- nickel platinum oxide (NiPt$_2$O$_6$) (P$\bar{3}$1m): r2SCAN+U nearest neighbours (Pt–O) 1.98 Å, nearest neighbours (Ni–O) 2.07 Å